Compound  Symmetry  Case  Theory  Remark  Result
germanium interstitial in amorphous Si$_4$O$_5$N$_2$  -  net charge 0, mean of the cells  r2SCAN+rVV10 on r2SCAN geometries  not checked against measurements; a learned potential made the glass  barrier to migrate 10 Å from its lowest site 3.51 eV
Rh(acac)(CO)2 adsorbed on Rh(211) precovered with 7.3 CO per nm²  -  1.78 nm² cell, acac: acetylacetonate  RPBE//rev-vdW-DF2  the same calculation in rev-vdW-DF2 missed its lab check on clean surfaces; an adsorbed state may be short-lived; it binds differently on the clean surface  change in adsorption energy from the clean surface (positive if weaker) 3.19 eV
a Si dangling bond (backed by two Si and one O) near the interface of SiO2 on Si(001) (model 3)  -  0.7 Å into the Si from interface 2, total charge -1, reaction: Si-H + H in a bond of the channel → bare Si + H2  HSE06 hybrid DFT  one path at one site in one model; the bonds that change differ from those named; the climb out of an intermediate well exceeds this barrier; more than one step, with one saddle converged; the products have a lower arrangement; this method missed its lab check  reverse barrier 0.19 eV
initially bare Ru(10-10), after adsorbing 26.2 F per nm²  -  0.92 nm² cell  RPBE//r2SCAN+rVV10  a rebuilt layer, which a real surface needn't reach; its electronic state is in doubt; r2SCAN+rVV10 missed its lab check on level shifts; r2SCAN+rVV10's magnetism here may be an artefact  work function 6.86 eV; change in work function from the unmodified surface 2.29 eV
HfO$_2$ (amorphous, 6.7 surface OH per nm²)  -  intact adsorbed InCl3, θ = 0.84 nm⁻²  r2SCAN on r2SCAN+rVV10 geometries  one small patch, and a learned potential made the glass  shift of the vacuum level by the adsorbate (relative to the adsorbate-free surface) 0.93 eV
aqueous cleavage of the Si-O bond of SiF-O at a corner of the cube Si8O12, whose other corners bear H (a cluster model of SiO2) by HF with H3O⁺  -  associative mechanism, 3 additional explicit waters, preformed etchant complex at 1 mol/L  PBE0-D3(BJ)/SMD//B3LYP-D4  this method missed its lab check  Gibbs energy of the reactant complex relative to the separated reactants (25 °C) 30.9 kJ/mol; Gibbs energy of the first transition state relative to the separated reactants (Si-F forms and H transfer, 25 °C) 81.7 kJ/mol; Gibbs energy of the intermediate relative to the separated reactants (adduct, 25 °C) 70.2 kJ/mol; Gibbs energy of the second transition state relative to the separated reactants (Si-O breaks and H transfer, 25 °C) 69.1 kJ/mol; Gibbs energy of the product complex relative to the separated reactants (25 °C) 27.0 kJ/mol
surface-fluorinated α-Al$_2$O$_3$(0001), 15.3 F nm⁻²  -  top Al atom (originally bonded to 3 O and 3 F) carrying 2 OiPr (the surface has 2 F fewer), surface area of 1.37 nm² per cell  r2SCAN+rVV10  a state may be metastable  Bader charge of the Al atom 2.60 e; total Bader charge of the ligands -1.64 e; outward displacement of the Al atom 0.15 Å; length of the Al atom's shortest bond to the surface 1.78 Å; number of the Al atom's remaining bonds to the surface 4
Si(110), with one H on each top Si atom  -  etch step (*Si)(*SiH)2Si• + SF4(g) → (*Si)(*SiH)2SiF + SF3(g) (the dangling bond taking F from SF4), 1.25 nm² cell  transition-state theory on r2SCAN+rVV10  this method missed its lab check on barriers; semilocal DFT tends to lower or remove radicals' barriers  log10 of the rate of crossing the barrier in s⁻¹ (from the gas at 1 Torr, per free site, 25 °C) 2.4; log10 of the rate of crossing the barrier in s⁻¹ (from the gas at 1 Torr, per free site, 250 °C) 2.1; log10 of the rate of crossing the barrier in s⁻¹ (from the gas at 1 Torr, per free site, 600 °C) 2.2; log10 of the rate constant of crossing the barrier in s⁻¹ (from the adsorbed state, 25 °C) 6.2; log10 of the rate constant of crossing the barrier in s⁻¹ (from the adsorbed state, 250 °C) 9.1; log10 of the rate constant of crossing the barrier in s⁻¹ (from the adsorbed state, 600 °C) 10.7
a rearranged form of bare C54-TiSi2(001), after adsorbing 5.1 N per nm²  -  1.57 nm² cell  r2SCAN+rVV10  a rebuilt layer, which a real surface needn't reach; from a provisional projection  mean ICOHP of the intact back bonds to Si, Ti before the modification (surface Si bonded to 1 N of the added atoms) -2.44 eV; mean ICOHP of the intact back bonds to Si, Ti after the modification (surface Si bonded to 1 N of the added atoms) -2.36 eV
Ta5N6  P63/mcm  O migration by the interstitial mechanism, in the slowest direction, within the (001) plane  PBEsol + harmonic transition-state theory on rescaled r2SCAN geometries and vibrations  not checked against measurements; the real crystal is probably full of vacancies, unlike this ideal one; a lower path may have been missed; most of the impurity would be trapped at vacancies, so a measured diffusivity would be lower  log10 of the diffusivity in m²/s (100 °C) -39.8; log10 of the diffusivity in m²/s (400 °C) -24.8; log10 of the diffusivity in m²/s (800 °C) -17.8; activation energy of diffusion (Arrhenius slope at 400 °C) 2.50 eV; log10 of the diffusion prefactor D0 in m²/s (400 °C) -6.1
polar orthorhombic (Pca21) ZrO$_2$ with Ge on 3.12% of the cation sites and Sn on 3.12% of the cation sites  -  stress-free, single Zr$_{30}$GeSnO$_{64}$ special quasirandom structure, collective polarization reversal through the nonpolar tetragonal intermediate  DFT (PBEsol)  not checked against measurements  switching barrier 26.2 meV per formula unit; energy of the reversed state relative to the start, with the dopants left in place 3.7 meV per formula unit; spontaneous polarization (half the charge switched along c) 49.0 μC/cm²
zinc-blende SiGe  F-43m  Mn on Si's site, an ordered alloy, charge +1, spin 1, about Td symmetry, nucleus: Si with 4 Ge at 2.39 to 2.41 Å, 3.94 Å from the atom with the most spin, mean of 12 alike  HSE06 hybrid DFT  may be spin-contaminated; the isotropic part lacks core polarization  isotropic ²⁹Si hyperfine coupling a -7.42 MHz; axial ²⁹Si hyperfine coupling b (A∥ = a + 2b) 0.99 MHz
the aqueous cleavage of the In-O bond of InCl2(H2O)-OIn(OH)2(H2O) (a cluster model of In2O3) by HF with H3O⁺  -  3 further explicit waters, etchant at 1 mol/L, its parts already together, a path on which the metal first binds the new group  ωB97M-V/SMD//B3LYP-D4  this method missed its lab check; includes the metal's uptake of water; the metal may hold too few waters; forms with a further bridge, which can be much lower, were left out  Gibbs energy of the first transition state relative to the separated reactants (In-F forms, 25 °C) -101.9 kJ/mol; Gibbs energy of the intermediate relative to the separated reactants (with the bond whole and a new group other than water on the metal, 25 °C) -135.8 kJ/mol; Gibbs energy of the second transition state relative to the separated reactants (In-O breaks, 25 °C) -89.7 kJ/mol; Gibbs energy of the product complex relative to the separated reactants (25 °C) -111.1 kJ/mol
a free-standing (101) film of 8 cation layers cut from polar orthorhombic (Pca21) ZrO2  -  polar axis c, 1×2 cell, with 3 × (OH⁻ added on the positive face and H⁺ added on the negative face) per 74 Å² cell  LDA on r2SCAN+rVV10 geometries  not checked against measurements; includes the effect of the field from its faces' net charge; the bare film is only metastable  energy change from the bare film (per pair of charges put on the faces, taking up H2O, negative if favorable) -2.771 eV
the aqueous reaction HCl + Mo(O)2(OH)(NHMo(O)2(OH)) → Mo(O)2(OH)(NH2) + Mo(O)2Cl(OH)  -  undissociated molecules at 1 mol/L in pure water, no explicit solvent  PBE0-D3(BJ)/SMD//B3LYP-D4  checked against only a few measurements  Gibbs energy of reaction at 25 °C -78.9 kJ/mol
amorphous InGaZnO_x (In/Ga/Zn molar ratio 2/1/2)  -  O atom (bonded to 3 In and 1 Zn; 3.40 Å from the defect) at an O vacancy with one H 2.1 Å away (charge -1; as H on metal; the missing O was bonded to 3 In and 1 Zn; the metals nearest to the vacant site are Zn at 1.7 Å, In at 1.7 Å, In at 2.1 Å, In at 2.6 Å and Zn at 3.6 Å)  LAK on r2SCAN geometries  such values missed their lab check; a learned potential made the glass; it may ionize in a larger cell; metals trap two of the electrons, and in HSE06 such forms are almost never as stable as charge +1  quadrupole coupling C_Q of ¹⁷O -2.90 MHz
heavily doped InSb (F-43m) with 3.12% substitution of In by Ca ([Ca] = 4.5×10²⁰ cm⁻³)  -  neutral dopants in a periodic supercell, lattice constants fixed at the undoped r2SCAN+rVV10 values, without SOC  LAK on r2SCAN geometries  not checked against measurements  Fermi level below the valence band edge (undoped host with as many holes in jellium) 0.198 eV
amorphous InGaO_x (In/Ga = 2/1)  -  In atom (bonded to 5 O; 2.99 Å from the defect) at interstitial H (charge +1; as a hydroxyl; nearest metals Ga at 2.4 Å, Ga at 2.4 Å, Ga at 2.4 Å, In at 2.8 Å and In at 2.9 Å)  r2SCAN meta-GGA  such values missed their lab check, which had only other elements; a learned potential made the glass  quadrupole coupling C_Q of ¹¹⁵In 330 MHz; field-gradient asymmetry η 0.71
non-crystalline As$_2$Se$_3$  -  one NO molecule, at rest in the lowest-energy site of one cell, centered 2.8 Å from the nearest atom of the pristine glass, shortest contact N–Se 2.75 Å  r2SCAN+rVV10  a learned potential made the glass; the search can miss sites where the gas takes an electron or reacts  harmonic wavenumber of the guest with the glass held still (highest mode) 1810 cm-1; harmonic wavenumber of the guest with the glass held still (2nd highest mode) 260 cm-1; harmonic wavenumber of the guest with the glass held still (3rd highest mode) 150 cm-1; harmonic wavenumber of the guest with the glass held still (4th highest mode) 130 cm-1; harmonic wavenumber of the guest with the glass held still (5th highest mode) 100 cm-1; harmonic wavenumber of the guest with the glass held still (6th highest mode) 90 cm-1
MgO  Fm-3m  Ni migration by the interstitial mechanism, path: the lowest for long-range travel, charge +2  DFT (PBEsol)  not checked against measurements  migration barrier 0.40 eV
Hf in place of one Si atom in the top plane of the Si/Ti-terminated TiSi(210) surface  -  axes b < c < a  rev-vdW-DF2  this method missed its lab check on pure metals  substitution energy (Hf taken from solid Hf, Si returned to solid Si) 2.62 eV; segregation energy (from the like site 5.0 Å deep, negative if this site is favored) -0.77 eV
bare anatase TiO2(101)  -  ordered monolayer of the carboxylic acid C8H8O2 (R-COOH → RCOO* + H*, R = benzyl, H* on a surface anion)  BEEF-vdW on rev-vdW-DF2 geometries  this kind of calculation missed its lab check  packing density with the lowest energy per molecule (out of 2.58, 3.45 and 5.17) 2.58 molecules/nm²
NiSi$_2$ (nickel disilicide)  Fm-3m  N at a vacancy trap on the Si sublattice  RPBE on rescaled r2SCAN geometries  not checked against measurements  log10 of the vacancies per host atom needed to trap half of the N (100 °C) -3.8; log10 of the vacancies per host atom needed to trap half of the N (400 °C) -2.3; log10 of the vacancies per host atom needed to trap half of the N (800 °C) -1.6
silanol-terminated SiO$_2$ (α-cristobalite, (101) face) with 4.9 single ≡Si–OH sites per nm²  -  C atom (in a molecule with no bond to the surface; bonded to 3 H and N) of intact adsorbed MeNH2, θ = 0.61 nm⁻²  r2SCAN on r2SCAN+rVV10 geometries  -  Bader charge of C (ground state) 0.28 e; Bader charge of C (with the core hole, counting its charge) -0.76 e; adsorbate's gain of Bader electrons with the core hole (which overstates the charge transfer) 0.08
amorphous GaZnO_x (Ga/Zn = 2/1)  -  O atom (neighbours Ga at 1.85 Å (which has 4 O), Ga at 1.88 Å (5 O), Ga at 1.93 Å (4 O); 2.61 Å from the defect) at an O vacancy (charge 0; the missing O was bonded to 2 Ga and 1 Zn; nearest metals Ga at 1.4 Å, Zn at 1.7 Å, Ga at 1.8 Å, Zn at 3.3 Å and Ga at 3.5 Å)  LAK ΔSCF on r2SCAN geometries  not checked against measurements; a learned potential made the glass  core-level O 1s binding-energy shift (relative to its element's mean in the defect-free film) 0.03 eV
Au at the coincidence interface of Cu(111) with O-terminated α-quartz SiO2(0001)  -  most stable site, one solute atom per 0.66 nm², matched at 4:1 surface cells, rotated by 0°, SiO2 strained by 2.8% and 2.8%  r2SCAN meta-GGA  an idealized interface, with no sites tried inside the SiO2  shortest Au-Cu distance from the solute 2.53 Å; shortest Au-O distance from the solute 3.12 Å; Bader charge of the Au solute -0.50 e; Voronoi volume of the Au solute 14.3 Å³
gaseous WCl3(NH2)  -  name: amidotrichlorotungsten  binary-encounter-Bethe (BEB) theory on G0W0 levels//ωB97X-D3(BJ)  not checked against measurements  total electron-impact ionization cross section at 50 eV 18.0 Å²; total electron-impact ionization cross section at 70 eV 18.7 Å²; total electron-impact ionization cross section at 100 eV 17.9 Å²; total electron-impact ionization cross section at 200 eV 13.9 Å²; total electron-impact ionization cross section at 500 eV 8.03 Å²; total electron-impact ionization cross section at 1000 eV 4.83 Å²
P21/c ZrO$_2$ with 6.25% of the cations replaced by Y and 3.12% by W  -  zero pressure, one Zr$_{29}$Y$_2$WO$_{64}$ SQS  DFT-LDA  not checked against measurements  energy relative to the polar Pca21 phase -32.2 meV per formula unit
4H-carborundum  -  pair made of hydrogen at an interstitial site and an arsenic-on-silicon substitution, at the k site of the Si sublattice, magnetization 0 μB (charge state +2) and 1 μB (charge state +1), metastable geometry in charge state +2  DD-r2SCAN  one charge is never the lowest (negative U); the pair isn't bound at some charges; from an extrapolated curve; such values missed their lab check  relaxation energy (charge +1, from the geometry of charge +2) 1.67 eV
Ir(111) (clean surface)  -  ordered monolayer of the alcohol C12H26O (R-OH → RO* + ½ H2, R = dodecyl)  rev-vdW-DF2  not checked against measurements; a thicker slab probably binds a little more strongly; a small difference, which magnifies errors  reaction energy per added molecule (on going from 3.93 to 4.49 per nm², negative if favourable) -0.6 eV; reaction energy per added molecule (on going from 4.49 to 5.24 per nm², negative if favourable) -0.4 eV
surface reaction MoOCl$_3$(ads) + Si(ads) → MoOCl$_2$(ads) + SiCl(ads) on Mo(110) bearing 10.7 preadsorbed Si per nm²  -  in-plane cell area 1.12 nm²  harmonic transition-state theory on r2SCAN+rVV10//rev-vdW-DF2  the same calculation in rev-vdW-DF2 missed its lab check on clean surfaces' barriers; the surface itself rearranges; an adsorbed state may be short-lived; may be too fast, as any rise to the separated fragments isn't counted  log10 of the forward rate constant in s⁻¹ (200 °C, per site at unit coverages) 7.9; log10 of the forward rate constant in s⁻¹ (300 °C, per site at unit coverages) 8.7; log10 of the forward rate constant in s⁻¹ (400 °C, per site at unit coverages) 9.3
diamond-cubic Ge  Fd-3m  vacancy of Ge next to interstitial O, net spin 0 μB at charge 0 and 1 μB at charge -1  HISS  such values missed their lab check  relaxation energy (charge 0, from the geometry of charge -1) 0.12 eV; Huang Rhys factor (charge 0, from the geometry of charge -1) 10; effective phonon energy (charge 0, along the 0/-1 configuration coordinate) 12 meV; relaxation energy (charge -1, from the geometry of charge 0) 0.12 eV; Huang Rhys factor (charge -1, from the geometry of charge 0) 11; effective phonon energy (charge -1, along the 0/-1 configuration coordinate) 12 meV